| Compound | Space group | Method | DD-r2SCANH minimum direct gap minus fundamental gap [eV] |
|---|---|---|---|
| PbSeO4 | Pmn21 | DD-r²SCANH with spin-orbit coupling | 0.02 |
| Cu3NbSe2S2 | Cmm2 | DD-r²SCANH with spin-orbit coupling | 0.50 |
| TaO(PO4) | Pna21 | DD-r²SCANH with spin-orbit coupling | 0.00 |
| NaSnCl3 | R3c | DD-r²SCANH with spin-orbit coupling | 0.02 |
| CdCN2 | R-3m | DD-r²SCANH with spin-orbit coupling | 0.00 |
| Li5PaO5 | C2/m | DD-r²SCANH with spin-orbit coupling | 0.00 |
| ordered CuI0.5Br0.5 | I-42d | DD-r²SCANH with spin-orbit coupling | 0.00 |
| NaAg3O2 | Ibam | DD-r²SCANH with spin-orbit coupling | 0.00 |
| PbCl2-type ThS2 | Pnma | DD-r²SCANH with spin-orbit coupling | 0.00 |
| TlSbS2 | C2/c | DD-r²SCANH with spin-orbit coupling | 0.35 |
| ilmenite-type ZnGeO3 | R-3 | DD-r²SCANH with spin-orbit coupling | 0.19 |
| RbCu3Br2Cl2 | C2 | DD-r²SCANH with spin-orbit coupling | 0.51 |
| HgSO4 | Pmn21 | DD-r²SCANH with spin-orbit coupling | 0.60 |
| Rb2(NO2)Br | Cm | DD-r²SCANH with spin-orbit coupling | 0.09 |
| Mg3(BO3)2 | R-3c | DD-r²SCANH | 0.00 |
| HgSb2O6 | P-31m | DD-r²SCANH with spin-orbit coupling | 0.80 |
| Cu4TiS4 | I-42m | DD-r²SCANH with spin-orbit coupling | 0.31 |
| RbBiCl2F2 | Cmcm | DD-r²SCANH with spin-orbit coupling | 0.00 |
| MoP2Se2 | P63/mmc | DD-r²SCANH with spin-orbit coupling | 0.70 |
| NH4In2I3 | Amm2 | DD-r²SCANH with spin-orbit coupling | 0.16 |
| Zn2Al3Sb3Se2 | Imm2 | DD-r²SCANH with spin-orbit coupling | 0.00 |
| K2AgNbO4 | Amm2 | DD-r²SCANH with spin-orbit coupling | 0.37 |
| Pb2BrCl3 | Pmn21 | DD-r²SCANH with spin-orbit coupling | 0.24 |
| Zr3SnO8 | P2 | DD-r²SCANH with spin-orbit coupling | 0.12 |